trigonal Ca2Al2Te5 in No. 164 | PET-MAD-S 1.6+D3(BJ) (machine-learned potential) (remark: without LO-TO splitting) | highest-frequency Γ mode without LO–TO splitting: 414 cm⁻¹
COTe in R3m, at 1 GPa | rVV10 (remark: without LO-TO splitting) | highest-frequency Γ mode without LO–TO splitting: 1868 cm⁻¹
monoclinic Au2N2C2SO in No. 6 | r2SCAN+D3(BJ) (remark: without LO-TO splitting) | highest-frequency Γ mode without LO–TO splitting: 2295 cm⁻¹
tetragonal Pd3Al in No. 139 | PBEsol (remark: without LO-TO splitting) | highest-frequency Γ mode without LO–TO splitting: 244 cm⁻¹
tetragonal Au4Cu3 in No. 139 | PET-MAD-S 1.6 (machine-learned potential) (remark: doubtful: it relaxed to a cell whose proportions differ from the given one's by over 8%; without LO-TO splitting) | highest-frequency Γ mode without LO–TO splitting: 211 cm⁻¹
hexagonal Cr4MoN3 in No. 194 | PET-OMat-S (machine-learned potential) (remark: not the ground state; without LO-TO splitting) | highest-frequency Γ mode without LO–TO splitting: 557 cm⁻¹
triclinic C7H10O5 in No. 1, pressurized to 3 GPa | rVV10 (remark: without LO-TO splitting) | highest-frequency Γ mode without LO–TO splitting: 3095 cm⁻¹
trigonal Sn3SeTe2 in No. 164, +0.5% uniaxial deformation along [0001] | PET-OMAD-S (machine-learned potential) (remark: without LO-TO splitting) | highest-frequency Γ mode without LO–TO splitting: 136 cm⁻¹
rhombohedral La4AsTe3 in No. 166 | PET-OMat-S (machine-learned potential) (remark: without LO-TO splitting) | highest-frequency Γ mode without LO–TO splitting: 164 cm⁻¹
trigonal BaNbAs2O8 in No. 164 | MACE-MPA-0 (machine-learned potential) (remark: without LO-TO splitting) | highest-frequency Γ mode without LO–TO splitting: 853 cm⁻¹
monoclinic Zr2Nb2Si3 in No. 12 | PBEsol (remark: without LO-TO splitting) | highest-frequency Γ mode without LO–TO splitting: 454 cm⁻¹
cubic YbB12 in No. 225, in the unit cell of PuB12 | PET-OMat-S (machine-learned potential) (remark: without LO-TO splitting) | highest-frequency Γ mode without LO–TO splitting: 1047 cm⁻¹
monoclinic C13H10P4O5 in No. 5 | rVV10 (remark: without LO-TO splitting) | highest-frequency Γ mode without LO–TO splitting: 3137 cm⁻¹
tetragonal Nb2MnAu9 in No. 123 | PET-OMat-S (machine-learned potential) (remark: without LO-TO splitting) | highest-frequency Γ mode without LO–TO splitting: 143 cm⁻¹
monoclinic Pt2NiAgGa4 in No. 6 | PBEsol (remark: without LO-TO splitting) | highest-frequency Γ mode without LO–TO splitting: 223 cm⁻¹
rhombohedral Cd2Zn5S5Se2 in No. 160 | PET-OMat-S (machine-learned potential) (remark: without LO-TO splitting) | highest-frequency Γ mode without LO–TO splitting: 320 cm⁻¹
Sr4In2C in I41/amd | MACE-MPA-0 (machine-learned potential) (remark: without LO-TO splitting) | highest-frequency Γ mode without LO–TO splitting: 324 cm⁻¹
InB3N4 in Cm | PET-OMat-S (machine-learned potential) (remark: without LO-TO splitting) | highest-frequency Γ mode without LO–TO splitting: 1199 cm⁻¹
rhombohedral Hf5C4S in No. 166 | SevenNet-0 (machine-learned potential) (remark: without LO-TO splitting) | highest-frequency Γ mode without LO–TO splitting: 641 cm⁻¹
Ni5Si2 in C2/c | PBEsol (remark: doubtful: it relaxed to a cell whose proportions differ from the given one's by over 8%; without LO-TO splitting) | highest-frequency Γ mode without LO–TO splitting: 422 cm⁻¹
tetragonal Nb2Si3C5 in No. 119 | MACE-MPA-0 (machine-learned potential) (remark: without LO-TO splitting) | highest-frequency Γ mode without LO–TO splitting: 722 cm⁻¹
Co6NiTa2Sn2 in P3m1 | MACE-MPA-0 (machine-learned potential) (remark: without LO-TO splitting) | highest-frequency Γ mode without LO–TO splitting: 286 cm⁻¹
rock-salt YN | HSE06 (remark: without LO-TO splitting) | highest-frequency Γ mode without LO–TO splitting: 214 cm⁻¹
tetragonal RePd2Co in No. 139 | LDA (remark: without LO-TO splitting) | highest-frequency Γ mode without LO–TO splitting: 284 cm⁻¹
H-type La2Si2O7, +0.75% uniaxial deformation along [010] | PBEsol (remark: without LO-TO splitting) | highest-frequency Γ mode without LO–TO splitting: 1003 cm⁻¹
cubic Rh7Ag in No. 225 | BEEF-vdW (remark: without LO-TO splitting) | highest-frequency Γ mode without LO–TO splitting: 239 cm⁻¹
orthorhombic PbAg2SnS4 in No. 74 | PET-MAD-S 1.6 (machine-learned potential) (remark: without LO-TO splitting) | highest-frequency Γ mode without LO–TO splitting: 265 cm⁻¹
tetragonal TiNbSb in No. 107 | PET-OMat-S (machine-learned potential) (remark: without LO-TO splitting) | highest-frequency Γ mode without LO–TO splitting: 228 cm⁻¹
Sc3AlSe3S3 in R3 | MACE-MPA-0 (machine-learned potential) (remark: without LO-TO splitting) | highest-frequency Γ mode without LO–TO splitting: 295 cm⁻¹
cubic MoCo4Pt in No. 216 | PBEsol (remark: without LO-TO splitting) | highest-frequency Γ mode without LO–TO splitting: 421 cm⁻¹
trigonal PdIr2Si2 in No. 164 | PBEsol (remark: without LO-TO splitting) | highest-frequency Γ mode without LO–TO splitting: 360 cm⁻¹
tetragonal MgIr2Sn2 in No. 129 | HSE06 (remark: without LO-TO splitting) | highest-frequency Γ mode without LO–TO splitting: 246 cm⁻¹